Calculated properties

At the r2SCAN on HSE06 geometries level, the S(As)-V(Ga) associate in zincblende gallium arsenide in F4̄3m (charge -1, spin 1/2, about Cs symmetry, nucleus: As with 4 Ga at 2.45 to 2.50 Å, 4.17 Å from the atom with the most spin, mean of 2 alike) (remark: the isotropic part lacks core polarization; in a test radical the isotropic part was over 25% off the all-electron value) shows an isotropic ⁷⁵As hyperfine coupling a of 24.8 MHz and an axial ⁷⁵As hyperfine coupling b (A∥ = a + 2b) of 16.3 MHz.